Computed values

compound & symmetry & system & method & remark & solute–vacancy binding enthalpy at 0 K (positive when the pair is bound) [eV] \\
\hline
TaC & Fm-3m & Co diffusing by the vacancy mechanism, C-site substitutional–vacancy pair, vacancy also on the C site & RPBE on r2SCAN geometries & not checked against measurements & 0.11 \\
TiN & Fm-3m & Na diffusing by the vacancy mechanism, Ti-site substitutional–vacancy pair, vacancy also on the Ti site & RPBE on r2SCAN geometries & not checked against measurements & -0.02 \\
AlRu & Pm-3m & Ti diffusing by the vacancy mechanism, Al-site substitutional–vacancy pair, vacancy also on the Al site & PBEsol on r2SCAN geometries & not checked against measurements; the vacancy wasn't relaxed in its final electronic state & -0.08 \\
AlNi & Pm-3m & Co diffusing by the vacancy mechanism, Al-site substitutional–vacancy pair, vacancy also on the Al site & RPBE on r2SCAN geometries & not checked against measurements & 0.13 \\
Al3Sc & Pm-3m & Si migration by the vacancy mechanism, on Al's site, paired with a vacancy of Al & PBEsol on r2SCAN geometries & not checked against measurements & 0.18 \\
TiSi2 & Fddd & Ga migration by the vacancy mechanism, on Si's site, paired with a vacancy of Si, axes a < b < c & optB86b-vdW on r2SCAN geometries & not checked against measurements & 0.11 \\
NiSi & Pnma & Ti diffusing by the vacancy mechanism, Ni-substitutional, in a pair with V_Ni, axes chosen so that c > a > b & RPBE on r2SCAN geometries & not checked against measurements & 0.20 \\